DFT results

- Ta2O3(SeO4)2 (R-3m, #166): r2SCAN+rVV10 (remark: has imaginary modes) wavenumber of the most imaginary phonon mode -66 cm^-1, maximum phonon frequency 1085 cm^-1, highest zone-center longitudinal optical phonon frequency 1085 cm^-1
- CaSnGeO5 (C2/c, #15): r2SCAN (remark: has imaginary modes) wavenumber of the most imaginary phonon mode -16 cm^-1, maximum phonon frequency 851 cm^-1
- Ca4LaO(BO3)3 (Cm, #8): r2SCAN (remark: has imaginary modes) wavenumber of the most imaginary phonon mode -38 cm^-1, maximum phonon frequency 1354 cm^-1, highest zone-center longitudinal optical phonon frequency 1354 cm^-1
- CsGeTaS5 (P-1, #2): r2SCAN+rVV10 (remark: has imaginary modes) wavenumber of the most imaginary phonon mode -92 cm^-1, maximum phonon frequency 438 cm^-1, highest zone-center longitudinal optical phonon frequency 436 cm^-1
- TiMo(PO4)3 (R3c): r2SCAN+U (remark: has imaginary modes) wavenumber of the most imaginary phonon mode -323 cm^-1, maximum phonon frequency 1277 cm^-1
- CuNbN2 (R-3m): r2SCAN (remark: has imaginary modes) wavenumber of the most imaginary phonon mode -136 cm^-1, maximum phonon frequency 784 cm^-1
- ZrNiAl (P-62m, #189): r2SCAN (remark: has imaginary modes) wavenumber of the most imaginary phonon mode -34 cm^-1, maximum phonon frequency 368 cm^-1
- Ba3FeTa2O9 (C2/m): r2SCAN+U (remark: has imaginary modes) wavenumber of the most imaginary phonon mode -218 cm^-1, maximum phonon frequency 822 cm^-1, highest zone-center longitudinal optical phonon frequency 814 cm^-1
- Rb2Sr(SeO4)2 (R-3m, #166): r2SCAN (remark: has imaginary modes) wavenumber of the most imaginary phonon mode -59 cm^-1, maximum phonon frequency 941 cm^-1, highest zone-center longitudinal optical phonon frequency 941 cm^-1
- NaCoZr2F11 (C2/m): r2SCAN+U (remark: has imaginary modes) wavenumber of the most imaginary phonon mode -66 cm^-1, maximum phonon frequency 671 cm^-1, highest zone-center longitudinal optical phonon frequency 671 cm^-1
- Ba2AuInO4 (P4/mmm, #123): r2SCAN (remark: has imaginary modes) wavenumber of the most imaginary phonon mode -61 cm^-1, maximum phonon frequency 747 cm^-1, highest zone-center longitudinal optical phonon frequency 692 cm^-1
- NiAs-type BeTe (P63/mmc): r2SCAN (remark: has imaginary modes) wavenumber of the most imaginary phonon mode -224 cm^-1, maximum phonon frequency 389 cm^-1
- Ba5Nb2O9(O2) (C2/c, #15): r2SCAN (remark: has imaginary modes) wavenumber of the most imaginary phonon mode -17 cm^-1, maximum phonon frequency 856 cm^-1
- Rb3MnF7 (P4/mbm, #127): r2SCAN+U (remark: has imaginary modes) wavenumber of the most imaginary phonon mode -24 cm^-1, maximum phonon frequency 678 cm^-1, highest zone-center longitudinal optical phonon frequency 670 cm^-1
- SrHf2F11 (Ibam, #72): r2SCAN (remark: has imaginary modes) wavenumber of the most imaginary phonon mode -63 cm^-1
- YAg2CuF8 (P-1, #2): r2SCAN (remark: has imaginary modes) wavenumber of the most imaginary phonon mode -49 cm^-1
- beta-Na3SbS4: r2SCAN (remark: has imaginary modes) wavenumber of the most imaginary phonon mode -50 cm^-1, maximum phonon frequency 398 cm^-1, highest zone-center longitudinal optical phonon frequency 398 cm^-1
- yavapaiite-type SrGe(PO4)2 (C2/m, #12): r2SCAN (remark: has imaginary modes) wavenumber of the most imaginary phonon mode -47 cm^-1, maximum phonon frequency 1227 cm^-1, highest zone-center longitudinal optical phonon frequency 1227 cm^-1
- Sn6Se5S (C2/m, #12): r2SCAN+rVV10 (remark: has imaginary modes) wavenumber of the most imaginary phonon mode -54 cm^-1
- WO3 (Pm-3m, #221): r2SCAN (remark: has imaginary modes) wavenumber of the most imaginary phonon mode -302 cm^-1, maximum phonon frequency 1082 cm^-1, highest zone-center longitudinal optical phonon frequency 930 cm^-1
- SrSn2F6 (C2/c, #15): r2SCAN (remark: has imaginary modes) wavenumber of the most imaginary phonon mode -52 cm^-1, maximum phonon frequency 501 cm^-1, highest zone-center longitudinal optical phonon frequency 499 cm^-1
- SbPO4 (Cmcm, #63): r2SCAN (remark: has imaginary modes) wavenumber of the most imaginary phonon mode -70 cm^-1, maximum phonon frequency 1199 cm^-1, highest zone-center longitudinal optical phonon frequency 1199 cm^-1
- CaCu2O2 (I41/amd): r2SCAN (remark: has imaginary modes) wavenumber of the most imaginary phonon mode -76 cm^-1, maximum phonon frequency 686 cm^-1, highest zone-center longitudinal optical phonon frequency 686 cm^-1
- WMo2Se2S4 (P3m1, #156): r2SCAN+rVV10 (remark: has imaginary modes) wavenumber of the most imaginary phonon mode -11 cm^-1, maximum phonon frequency 466 cm^-1
- AgTiF6 (C2/m): r2SCAN+rVV10 (remark: has imaginary modes) wavenumber of the most imaginary phonon mode -48 cm^-1, maximum phonon frequency 725 cm^-1, highest zone-center longitudinal optical phonon frequency 725 cm^-1
- Bi6NbO12 (R-3, #148): r2SCAN (remark: has imaginary modes) wavenumber of the most imaginary phonon mode -27 cm^-1
- Sr4Hf3O10 (I4/mmm, #139): r2SCAN (remark: has imaginary modes) wavenumber of the most imaginary phonon mode -167 cm^-1, maximum phonon frequency 868 cm^-1
- Mo3Te2Se2S2 (P3m1): r2SCAN+rVV10 (remark: has imaginary modes) wavenumber of the most imaginary phonon mode -9 cm^-1
- In2AlF6 (C2/m, #12): r2SCAN (remark: has imaginary modes) wavenumber of the most imaginary phonon mode -41 cm^-1
- Ca2FeTeO6 (P-1, #2): r2SCAN+U (remark: has imaginary modes) wavenumber of the most imaginary phonon mode -116 cm^-1, maximum phonon frequency 757 cm^-1, highest zone-center longitudinal optical phonon frequency 757 cm^-1
- B19 TiPt: r2SCAN (remark: has imaginary modes) wavenumber of the most imaginary phonon mode -45 cm^-1, maximum phonon frequency 292 cm^-1
- Y2BiF11 (Ibam, #72): r2SCAN (remark: has imaginary modes) wavenumber of the most imaginary phonon mode -59 cm^-1, maximum phonon frequency 627 cm^-1, highest zone-center longitudinal optical phonon frequency 624 cm^-1